crystal, case, method, remark, formation energy at the VBM for charge state +2 [eV], formation energy at the VBM for charge state +1 [eV], formation energy at the VBM for charge state 0 [eV], ΔHf (EF = E_VBM + Eg/2) [eV]
orthorhombic germanium monoselenide, "Ni interstitial (Niᵢ), in the growth that favours it most, with chemical potentials relative to the elements of -0.59 eV for Ni", r2SCAN+rVV10 with HSE06 band edges, a lower state may be missing; not checked against measurements, 0.72, 0.88, 1.32, 1.32